DFT results

| compound | space group | system | functional | MLIP energy barrier for chlorine migration via the vacancy mechanism [eV] | ML-potential V_Cl diffusion barrier E_mig for transport in all three directions [eV] |
|---|---|---|---|---|---|
| Cd2AsCl2 | P21/c, #14 | ion: Cl, by: vacancy | the learned potential PET-MAD (on structures that it relaxed and DFT didn't) | 0.23 | 0.54 |